Simulation summary

Sr2GeO4 in I4/mmm, Na on Sr's site by r²SCAN, against HSE06's band edges -> defect's donor level, below the conduction-band bottom 4.04 eV, defect's acceptor level, above the valence-band top 0.84 eV, defect's deepest level, from the nearer band edge 0.84 eV
monoclinic ordered In0.25Al0.75N in Cm, Cu_{i} defect by a hydrogen-like model (on r²SCAN's band mass) (remark: a hydrogen-like estimate) -> defect's donor level, below the conduction-band bottom 0.04 eV, defect's deepest level, from the nearer band edge 0.04 eV